DFT results

At the r2SCAN+SOC level, the (100) surface of ScZrAl [I4mm] (11.0 Å film) shows a DOS within ~0.2 eV of EF of 0.954 states/eV per atom.